Simulation summary

We ran PBE0-D3(BJ) on the gas-phase reaction SnCl2(AsH3) → SnCl2 + AsH3 and found that its Sn-L bond length in the reactant (L = leaving ligand, bound through As) is 2.941 Å, its Σ(Wiberg-Mayer bond orders) to the leaving ligand is 0.47, its inverse compliance constant of the breaking bond is 31 N/m, its q_Bader(LG), reactant (LG = leaving group) is 0.14 e and its vertical bond dissociation energy, electronic energy only is 54 kJ/mol.